Calculated properties

CaAgI3 (C2/m), (20-3) surface / DFT-r2SCAN / surface energy 0.10 J m⁻²
(111)-oriented Pb4Sn2Ta2O13 surface (C2221, orthorhombic) / DFT-r2SCAN / surface energy 0.95 J m⁻²
(102)-oriented CsSnSb surface (Pnma, orthorhombic) / DFT-r2SCAN / surface energy 0.15 J m⁻²
(101)-oriented Ta5W4B2 surface (P4/mbm, tetragonal) / DFT-r2SCAN / surface energy 3.39 J m⁻²
Co2NiB (Pnma), (110) surface / DFT-r2SCAN / surface energy 2.50 J m⁻²
MgAlSbTe (Pna21), (010) surface / DFT-r2SCAN / surface energy 0.37 J m⁻²
(010)-oriented Cs2BaPbV2O8 surface (P21, monoclinic) / DFT-r2SCAN / surface energy 0.34 J m⁻²
AcCdIn (P63mc), (0001) surface / r²SCAN+rVV10 / surface energy 1.11 J m⁻²
(100)-oriented LiGa2Al3O8 surface (P4332, cubic) / DFT-r2SCAN / surface energy 1.73 J m⁻²
(10-14)-oriented HfNbN2 surface (R-3m, rhombohedral) / DFT-r2SCAN / surface energy 1.38 J m⁻²
(101)-oriented CsKIn2Sb8 surface (C2, monoclinic) / r²SCAN+rVV10 / surface energy 0.50 J m⁻²
(001)-oriented BaLa2Sc2Ru2As2O5 surface (I4/mmm, tetragonal) / DFT-r2SCAN / surface energy 1.01 J m⁻²
(010)-oriented Rb2TlP7 surface (Cc, monoclinic) / r²SCAN+rVV10 / surface energy 0.25 J m⁻²
(100)-oriented CuHg2GaTe4 surface (Pmn21, orthorhombic) / r²SCAN+rVV10 (remark: perhaps lowered by a distortion) / surface energy 0.32 J m⁻²
(01-12)-oriented GaAs3 surface (R3m, rhombohedral) / r²SCAN+rVV10 / surface energy 0.42 J m⁻²
vanadium monoselenide (VSe) (P63/mmc, hexagonal), (11-20) surface plane / DFT-r2SCAN / surface energy 1.11 J m⁻²
(111)-oriented Zr8N7 surface (C2/m, monoclinic) / DFT-r2SCAN / surface energy 2.04 J m⁻²
(130)-oriented CaPtO3 surface (Cmcm, orthorhombic) / DFT-r2SCAN / surface energy 1.44 J m⁻²
(21-31)-oriented Ga3O3N surface (P63/m, hexagonal) / DFT-r2SCAN / surface energy 1.18 J m⁻²
(001)-oriented NaHgAsS4 surface (I-4, tetragonal) / r²SCAN+rVV10 / surface energy 0.33 J m⁻²
Ag2Sn2Te3 (R-3m), (10-11) surface / r²SCAN+rVV10 / surface energy 0.41 J m⁻²
Ca2V2O7 (P-1), (110) surface / DFT-r2SCAN / surface energy 0.57 J m⁻²
(113)-oriented BaBi4Sn4O15 surface (Cmc21, orthorhombic) / DFT-r2SCAN / surface energy 0.96 J m⁻²
(110)-oriented ScNb13N surface (P4/mmm, tetragonal) / DFT-r2SCAN / surface energy 2.13 J m⁻²
(10-17)-oriented Mg2PbN surface (R-3m, rhombohedral) / DFT-r2SCAN (remark: perhaps lowered by a distortion) / surface energy 0.70 J m⁻²
(13-41)-oriented Au3SbS3 surface (R3c, rhombohedral) / DFT-r2SCAN (remark: may be polar) / surface energy 0.41 J m⁻²
(10-13)-oriented YCrTeO6 surface (P-31c, trigonal) / r²SCAN+U (remark: may be polar) / surface energy 1.37 J m⁻²
Sr2Fe2O5 (Pbam), (100) surface / DFT-r2SCAN / surface energy 1.12 J m⁻²
(01-12)-oriented Pd4ZnAl3 surface (R3, rhombohedral) / DFT-r2SCAN / surface energy 1.66 J m⁻²
(01-11)-oriented W2Re6B surface (P-3m1, trigonal) / DFT-r2SCAN / surface energy 2.41 J m⁻²
(01-12)-oriented ordered LiIn0.5Al0.5 surface (R-3m, rhombohedral) / DFT-r2SCAN / surface energy 0.57 J m⁻²
(012)-oriented MgTiB4 surface (Pmmm, orthorhombic) / DFT-r2SCAN / surface energy 2.79 J m⁻²